LDA gives TlAsF6 (R-3) a m_e* of 1.18 m0.
PBEsol predicts that GeSiO₄ (C2) has a computed smallest direct gap of 4.025 eV.
revPBE gives wurtzite InP (P63mc) (remark: doubtful: it includes the strain energy of another functional's geometry) a total energy per atom referenced to the zinc-blende (B3) structure of 5.87 meV atom⁻¹.
In the lab, MgSiO3 (enstatite, Pbca) shows a band gap of 8.8 eV (300 K, normal-incidence specular reflectance). LDA+U gives MgSiO₃ (R32) a computed smallest direct gap of 5.299 eV.
rev-vdW-DF2 gives the tungsten molybdenum telluride WMo₃Te₈ (Pmm2) an E_f of -0.17 eV per atom.
r2SCAN gives the yttrium indium nitride YInN₂ (R3̄m) a calculated density of 7.069 g/cm3 and a nearest-neighbor distance averaged over all atoms of 2.385 Å.
PBE gives WRe (Cmmm) (-2% biaxial strain in the (100) plane) an atomic volume of 15.3 Å^3/atom.
PBE+rVV10L gives the magnesium cadmium zinc oxide MgCd₂ZnO₄ (P3m1) (remark: doubtful: it includes the strain energy of another functional's geometry) an E_f of -1.51 eV per atom.